When the B_{i} defect in Co (P6_3/mmc, no. 194) (FM state, most stable position, B 6-fold coordinated to Co) is calculated with RPBE, the minimum B-Co distance is 1.91 angstrom and the distance from B to the nearest ideal Co lattice site is 1.77 angstrom.